Calculated properties

According to PET-MAD-S 1.6 (machine-learned potential), MgZn4S5 [I-4m2] has a lowest optical phonon at the zone centre (negative if imaginary) of 64.74 cm⁻¹, a mean lattice thermal conductivity at 300 K of 19.49 W/(m K), a lattice thermal conductivity across the c axis at 300 K of 22.43 W/(m K) and a mean lattice thermal conductivity at 300 K with a single isotope of each element of 20.53 W/(m K).

According to SOGGA, In₃Ga₂AsSb₄ [No. 160] (uniaxial [0001] strain of -0.75%) has a lowest optical phonon at the zone centre (negative if imaginary) of 25.39 cm⁻¹.

According to r²SCAN+SOC, Ti2BC [Amm2] has a formation energy of -0.8 eV per atom.

At the hybrid DFT (HSE06) level, Cs₂PbO₃ [No. 36] shows a theoretical smallest direct gap of 2.956 eV.